Calculated properties

At the DFT (LDA) level, Fe1 Lu1 N1 O1 (P4/mmm, tetragonal) (↑↑↓↓) shows an average DOS within approximately ±0.4 eV of the Fermi level of 0.620 states/eV per atom, a maximum atom-resolved spin moment of 3.245 Bohr magnetons and a ΔE vs. the FM-start solution of -31.11 meV per Fe atom. According to hybrid DFT (HSE06), ordered In₀.₄Ga₀.₆As (Cm, monoclinic) has a calculated energy band gap of 0.83 eV. Experiment gives In0.4Ga0.6As (alloy, F-43m) a band gap of 0.9 eV (polycrystal, direct, n-type, extrapolated to 0 K, optical absorption). At the r2SCAN+rVV10 level, C₁₀H₁₄O₄Pt (P1̄, triclinic) (-1% (001) biaxial strain) (remark: doubtful) shows a directional harmonic mean hole mass ⟨1/m_h*⟩⁻¹ of 2.004 m₀. At the DFT (PBEsol) level, Ag1 C2 N3 (Pnma, orthorhombic) (at 2 gigapascals) shows a calculated energy band gap of 3.02 eV. At the DFT (PBEsol) level, In1 Ni1 Pd3 Sb1 (P3m1, trigonal) shows an average volume per atom of 15.9 Å^3/atom. At the DFT (PBEsol) level, Ta3Co4Ge4 (Immm) shows an average volume per atom of 13.5 Å^3/atom. According to PET-MAD-S 1.6 (machine-learned potential), Al2 O7 Ti2 (C2/c, monoclinic) (at 3 gigapascals) has an average volume per atom of 11.5 Å^3/atom. At the DFT (r2SCAN) level, Co3 Ge3 Ni1 Si1 Ti2 (P1, triclinic) (uniaxial [100] strain of +2%) shows a lattice constant a of 5.283 Å, a b-axis length of 5.172 Å, a cell parameter along the c axis of 5.623 Å, a mass density of 7.066 g/cm^3, a mean nearest-neighbor separation of 2.343 Å and a minimum distance from Ti to its nearest neighbors of 2.784 Å. At the SevenNet-l3i5 (machine-learned potential) level, Ca1 Cu1 Fe1 Ge2 (I4̄m2, tetragonal) (under biaxial strain of +2.4% in the (001) plane, other dimensions fixed) (remark: not the ground state) shows an energy relative to the unstrained structure of 9.096 meV per atom and a mean in-plane stress (negative in compression) of 3.322 GPa. At the PBEsol+DMFT level, MgCu2ZnO4 (Pmm2) shows a calculated energy band gap of 0.96 eV. At the DFT (PBEsol) level, Bi1 K1 Mg2 Na1 Sb1 (Aem2, orthorhombic) (remark: doubtful) shows a directional harmonic mean hole mass ⟨1/m_h*⟩⁻¹ of 0.183 m₀. At the hybrid DFT (HSE06) level, Ti4Ge3O (Cmmm) shows a calculated energy band gap of 0.00 eV.